DFT results

According to GGA-PBEsol, neutral Mn on the Pd site (MnPd) in Al2 Mn1 Pd1 in No. 123 (32-atom supercell, referenced to the pure elements) has a defect formation enthalpy ΔHf of 1.7 eV.
At the HSE level, a neutral Mg-site vacancy (VMg) in Ca5 Ga2 Mg1 in No. 69 (32-atom supercell, referenced to the pure elements) (remark: doubtful: it includes the strain energy of another functional's geometry) shows a defect formation enthalpy ΔHf of 0.4 eV.
At the GGA-PBEsol level, a neutral Ir-site vacancy (VIr) (next to 8 Al and 2 Pt) in Al8 Cu1 Ir2 Pt1 in No. 89 (24-atom supercell, referenced to the pure elements) shows a defect formation enthalpy ΔHf of 1.9 eV.
According to LDA, a neutral In interstitial in ZrPdIn5 in P4/mmm (28-atom cell, from the pure elements) (remark: doubtful: it includes the strain energy of another functional's geometry) has a defect formation enthalpy ΔHf of 1.4 eV.
According to HSE, neutral interstitial Sn (Sn_i) in C5 Ge1 Si4 Sn2 in No. 3 (48-atom supercell, referenced to the pure elements) (remark: doubtful: it includes the strain energy of another functional's geometry) has a defect formation enthalpy ΔHf of 6.0 eV.
At the r2SCAN+D3(BJ) level, neutral Ir on the Sn site (IrSn) in Ir1 N2 Sn1 Sr5 in No. 123 (36-atom supercell, referenced to the pure elements) (remark: not the ground state) shows a defect formation enthalpy ΔHf of 3.4 eV.
According to HSE, neutral Nb on the Ti site (NbTi) in Nb4 Rh1 Ti4 in No. 139 (27-atom supercell, referenced to the pure elements) (remark: doubtful: it includes the strain energy of another functional's geometry) has a defect formation enthalpy ΔHf of 0.0 eV.
At the LDA level, a neutral S vacancy (next to 6 Ti) in ZrTi3C2S2 in P3m1 (32-atom cell, from the pure elements) (remark: doubtful: it includes the strain energy of another functional's geometry) shows a defect formation enthalpy ΔHf of 4.5 eV.
According to MACE-MPA-0 (machine-learned potential), a neutral Te vacancy (site 1 of 2) in CdZnSeTe in I212121 (32-atom cell, from the pure elements) has a defect formation enthalpy ΔHf of 2.8 eV.
At the AM05 level, a neutral Al-on-As antisite (next to 2 Al and 2 Ga) in Ga3AlAs4 in Pmm2 (32-atom cell, from the pure elements) (remark: doubtful: it includes the strain energy of another functional's geometry) shows a defect formation enthalpy ΔHf of 3.4 eV.
According to r²SCAN, neutral interstitial Si (Si_i) in Ca2 Pt3 Si4 Zn1 in No. 115 (40-atom supercell, referenced to the pure elements) has a defect formation enthalpy ΔHf of 2.6 eV.
According to r2SCAN+D3(BJ), a neutral Se-site vacancy (VSe) (site 1 of 5) in Sb2 Se5 Sn1 in No. 1 (32-atom supercell, referenced to the pure elements) has a defect formation enthalpy ΔHf of 1.3 eV.
According to SevenNet-0 (machine-learned potential), neutral interstitial Se (Se_i) in Pb3 S1 Se2 in No. 15 (36-atom supercell, referenced to the pure elements) has a defect formation enthalpy ΔHf of 1.2 eV.
At the r²SCAN level, a neutral Sn-site vacancy (VSn) in In1 Pt9 Sn2 in No. 123 (24-atom supercell, referenced to the pure elements) shows a defect formation enthalpy ΔHf of 2.8 eV.
According to LDA, neutral Zn on the Ca site (ZnCa) in Ca2 Cu4 Ge3 Zn1 in No. 115 (30-atom supercell, referenced to the pure elements) (remark: doubtful: it includes the strain energy of another functional's geometry) has a defect formation enthalpy ΔHf of 3.2 eV.
According to LDA, a neutral Se-site vacancy (VSe) (site 1 of 3) in ordered HfS1.25Se0.75 in No. 156 (36-atom supercell, referenced to the pure elements) (remark: doubtful: it includes the strain energy of another functional's geometry) has a defect formation enthalpy ΔHf of 3.2 eV.
According to optB88-vdW, a neutral Al-site vacancy (VAl) (site 4 of 4) in Al4 Ga2 In1 N7 in No. 160 (42-atom supercell, referenced to the pure elements) (remark: doubtful: it includes the strain energy of another functional's geometry) has a defect formation enthalpy ΔHf of 9.4 eV.
At the HSE level, a neutral Ca-site vacancy (VCa) in Ca1 Ga1 La1 Si1 in No. 38 (28-atom supercell, referenced to the pure elements) (remark: doubtful: it includes the strain energy of another functional's geometry) shows a defect formation enthalpy ΔHf of 2.6 eV.
According to HSE, a neutral Cu-site vacancy (VCu) (site 3 of 5) in Cu7 Ni1 in No. 10 (32-atom cell, Ni-rich growth conditions) (remark: doubtful: it includes the strain energy of another functional's geometry) has a defect formation enthalpy ΔHf of 1.3 eV.
At the HSE level, a neutral Pd vacancy in TaPd2Cu in I4/mmm (32-atom cell, from the pure elements) (remark: doubtful: it includes the strain energy of another functional's geometry) shows a defect formation enthalpy ΔHf of 2.9 eV.
According to PET-MAD-S 1.6 (machine-learned potential), a neutral Cu-site vacancy (VCu) in Ca1 Cu2 Ga2 Sc1 in No. 164 (36-atom supercell, referenced to the pure elements) has a defect formation enthalpy ΔHf of 1.2 eV.
At the HSE level, a neutral Sb-site vacancy (VSb) (next to 4 In) in As6 Ga1 In7 Sb2 in No. 6 (32-atom supercell, referenced to the pure elements) (remark: doubtful: it includes the strain energy of another functional's geometry) shows a defect formation enthalpy ΔHf of 2.5 eV.
At the GGA-PBEsol level, a neutral Mg-site vacancy (VMg) (site 1 of 5) in Bi1 In1 Mg14 in No. 123 (32-atom supercell, referenced to the pure elements) shows a defect formation enthalpy ΔHf of 0.7 eV.
At the r²SCAN level, a neutral O-site vacancy (v_O) in Cu3 O12 V4 Y1 in No. 204 (40-atom supercell, referenced to the pure elements) shows a defect formation enthalpy ΔHf of 4.1 eV.